With PET-OMat-S (machine-learned potential), we obtain for ZnGeN2 (zinc germanium dinitride) in No. 156 (using the ZnSnN2 cell parameters) a c44 of 60.15 GPa, a polycrystalline Poisson's ratio ν (Hill average) of 0.131, an isotropic aggregate V_P of 5.312 km s⁻¹, a polycrystalline transverse sound velocity of 3.462 km s⁻¹ and a Debye temperature from elastic constants of 468.4 K. Calculations on SrFe2HfO6 in No. 146 with MACE-MPA-0 (machine-learned potential) yield a c44 of 47.30 GPa, a polycrystalline Poisson's ratio ν (Hill average) of 0.321, an isotropic aggregate V_P of 5.765 km s⁻¹, a polycrystalline transverse sound velocity of 2.960 km s⁻¹ and a Debye temperature from elastic constants of 427.7 K.